* alpha-dibismuth tritelluride, Rh(Bi): r2SCAN+rVV10 Bader charge of the Rh atom in charge state 0 0.00 e